First-principles data

Formula	Case	Functional	Remark	Infrared intensity I⊥ (per cell, field perpendicular to the surface plane) [km/mol]
α-cristobalite SiO2(101) surface with 4.9 single silanol groups per nm²	band of the Si-O stretch of OH bonded to Si (mixed with the bend of OH bonded to Si; motion of the slab's own bonds; 5 modes per cell) at the reacting site before the step O-H* + BCl3 → O-BCl2* + HCl, lateral cell size 1.6 nm²	r²SCAN+rVV10	not checked against measurements	370